Calculated properties

ordered In0.75Al0.25As (P-43m, #215), Ir at the In position, ordered alloy
functional: r2SCAN+rVV10
Bader charge on Ir for defect charge state q = +2: -0.20 e
Bader charge on Ir for defect charge state q = +1: -0.20 e